Within PBEsol on HSE06 geometries, Cu<sub>Ga</sub> in alpha-GaN (charge 0, spin 1, about Cs symmetry, nucleus: Ga with 4 N at 1.94 to 1.96 Å, 3.18 Å from the atom with the most spin) is found to have a nuclear quadrupole coupling constant (NQCC) of gallium-69 of 4.85 MHz and an integrated spin magnetization in the atom's Voronoi volume of 0.006 electrons.
Ga<sub>i</sub> in beta-Ga<sub>2</sub>O<sub>3</sub> (C2/m) (charge +2, spin 1/2, about Cs symmetry, nucleus: Ga with 4 O at 1.86 to 2.00 Å and 1 Ga at 2.49 Å, part of the defect, 2.49 Å from the atom with the most spin) was studied in PBEsol on HSE06 geometries (remark: this charge is never the stable one), where its nuclear quadrupole coupling constant (NQCC) of gallium-69 equals -22.7 MHz and its integrated spin magnetization in the atom's Voronoi volume equals 0.133 electrons.
Within DD-PBE0 on HSE06 geometries, the V<sub>In</sub>–W<sub>In</sub> center in InGaZnO<sub>4</sub> (P2/m) (Ga and Zn ordered in rows, charge +2, spin 1, on the In site with 6 O at a mean 2.19 Å and the In site with 6 O at a mean 2.19 Å, about C2 symmetry, nucleus: Ga with 5 O at 1.87 to 2.21 Å, 3.83 Å from the atom with the most spin, mean of 2 alike) is found to have a nuclear quadrupole coupling constant (NQCC) of gallium-69 of 12.0 MHz and an integrated spin magnetization in the atom's Voronoi volume of 0.000 electrons.